Simulation summary

r²SCAN+rVV10 run on MoB₆O₁₂ (space group R3̄) finished: theoretical density = 3.00 g/cc, E_hull (compound itself excluded from the hull) = 79 meV per atom, E_coh = 6.51 eV per atom
DFT (r2SCAN) run on Ni₃PbSn (space group Pnma) finished: theoretical density = 10.75 g/cc, E_coh = 4.05 eV per atom, D(EF) = 0.623 per eV per atom
r²SCAN+rVV10 run on elemental iron (space group Im3̄m), no spin finished: theoretical density = 9.21 g/cc, E_coh = 3.89 eV per atom, D(EF) = 2.616 per eV per atom; vs experiment: Fe (bcc, Im-3m): density 7.8 g/cm³, cohesive energy 4.28 eV per atom (extrapolated to 0 K)
r²SCANh run on TiZn₁₆Sn₈Si₇P₃₂ (space group P4̄) finished: theoretical density = 4.03 g/cc
r²SCAN+rVV10 run on AuSbF₆ (space group P1̄) finished: theoretical density = 6.03 g/cc, E_hull (compound itself excluded from the hull) = 60 meV per atom, E_coh = 3.47 eV per atom
DFT (r2SCAN) run on Zr2CO (space group C2/c) finished: theoretical density = 6.92 g/cc, E_hull (compound itself excluded from the hull) = 45 meV per atom, E_coh = 7.40 eV per atom, D(EF) = 0.30 per eV per atom
DFT (r2SCAN) run on Mo₂₄Se₃₁ (space group R3) finished: theoretical density = 6.36 g/cc, E_hull (compound itself excluded from the hull) = 66 meV per atom, E_coh = 4.45 eV per atom, D(EF) = 0.54 per eV per atom
DFT (r2SCAN) run on TiNbWPb (space group I4/mmm) finished: theoretical density = 11.12 g/cc, E_coh = 5.49 eV per atom, D(EF) = 0.76 per eV per atom
DFT (LDA) run on V₃RuSi₈ (space group P4/mmm) finished: theoretical density = 5.42 g/cc, E_hull (compound itself excluded from the hull) = 39 meV per atom, D(EF) = 0.33 per eV per atom
DFT (r2SCAN) run on ZnSc₄Hf(AsO₄)₆ (space group C2/m) finished: theoretical density = 4.45 g/cc, E_coh = 5.29 eV per atom
DFT (r2SCAN) run on LaPt (space group Pnma) finished: theoretical density = 10.99 g/cc, E_hull (compound itself excluded from the hull) = -73 meV per atom, E_coh = 6.07 eV per atom, D(EF) = 0.55 per eV per atom
r²SCAN+rVV10 run on CaSnTe2 (space group I41/amd) finished: theoretical density = 5.33 g/cc, E_coh = 3.73 eV per atom